Crystal  Symmetry  System  Method  Remark  Average lateral strain [%]
CoSiTi  P-62m  under uniaxial strain of -0.75% in the [0001] direction  DFT-PBEsol  -  0.251
FeSe2Zn  P-4m2  under uniaxial strain of +1% in the [001] direction  rev-vdW-DF2  -  -0.192
Mo2SeTe3  P3m1  under uniaxial strain of +0.5% in the [11-20] direction  rev-vdW-DF2  -  -0.099
NiPtTe2  P-3m1  under uniaxial strain of -0.75% in the [1-100] direction  DFT-PBE  -  0.314
Mo2O8ScTl  P-3m1  under uniaxial strain of -2.4% in the [0001] direction  DFT-PBEsol  -  0.383
ZrTa6C7  R-3m  +1% uniaxial strain along [0001]  DFT-PBEsol  -  -0.257
CoMnNi6  P4/mmm  under uniaxial strain of -0.5% in the [001] direction  DFT-PBE  -  0.180
Hf4TiC2N3  R3m  -0.75% uniaxial strain along [0001]  DFT-r2SCAN  -  0.160
rhombohedral InSe  -  under uniaxial strain of +2.25% in the [11-20] direction  PBE+D3(BJ)  -  -0.654
Hf2NbO8Zr  P-4m2  under uniaxial strain of +0.75% in the [110] direction  DFT-r2SCAN  -  -0.170
AlTc2  I4/mmm  under uniaxial strain of -2.25% in the [001] direction  DFT-PBEsol  -  0.838
Al2AsP  R3m  under uniaxial strain of -1.5% in the [1-100] direction  DFT-PBEsol  -  0.399
AlCuPt2  P4/mmm  under uniaxial strain of +3% in the [110] direction  DFT (LDA)  -  -0.998
S3Se3Ti2Zr  P3m1  under uniaxial strain of +4.5% in the [1-100] direction  rev-vdW-DF2  -  -0.931
tetragonal Ru2Si3  -  under uniaxial strain of -4.5% in the [001] direction  DFT-PBEsol  -  1.366
AsIn2P  I-42d  under uniaxial strain of +0.5% in the [001] direction  DFT-PBE  -  -0.175
As2Nb3V3  R32  under uniaxial strain of -0.8% in the [11-20] direction  DFT-PBE  -  0.244
NbO4V  I-4m2  under uniaxial strain of -2.25% in the [001] direction  DFT-PBE  -  0.589
C5Hf3Zr2  R-3m  under uniaxial strain of -1% in the [0001] direction  DFT-PBEsol  -  0.228
Co3Li2O8Ta  R-3m  under uniaxial strain of +1% in the [0001] direction  DFT-PBEsol  -  -0.245
C36 Co2Ti  P63/mmc  under uniaxial strain of +2% in the [0001] direction  DFT-PBEsol  -  -0.486
AlAs2B  R3m  under uniaxial strain of +1.5% in the [0001] direction  DFT (LDA)  -  -0.304
Al2Se3  P-3m1  under uniaxial strain of +2.4% in the [1-100] direction  PBE+D3(BJ)  -  -0.504
Cd3SeTe2  P3m1  under uniaxial strain of -1.2% in the [0001] direction  DFT (LDA)  -  0.377
Mg3SSeTe  P3m1  under uniaxial strain of -0.5% in the [11-20] direction  DFT-PBE  -  0.160
Sc6NiTe2  P-62m  -1.6% uniaxial strain along [11-20]  DFT-PBEsol  -  0.624
O6PbRe2  R-3m  under uniaxial strain of -1.2% in the [0001] direction  DFT-PBE  -  -0.033
S2W  P63/mmc  under uniaxial strain of +4.5% in the [1-100] direction  PBE+D3(BJ)  -  -0.720
Co5Cu  P-62m  +3.6% uniaxial strain along [1-100]  DFT-PBEsol  doubtful  -1.071
Nb2S7SeW2  P3m1  under uniaxial strain of +3% in the [1-100] direction  PBE+D3(BJ)  -  -0.516
HgSnSe3  P3m1  +3.6% uniaxial strain along [11-20]  PBE+D3(BJ)  -  -1.134
C5Si4Sn  P3m1  under uniaxial strain of -2% in the [1-100] direction  DFT-PBE  -  0.331